crystal  symmetry  functional  bulk resistivity times mean free path along the axis where the product is largest [×10⁻¹⁶ Ω m²]
Ca2Pt4AuGa3  P-4m2  r²SCAN  18.0
Y4MgAgZn2  R-3m  r²SCAN  22.5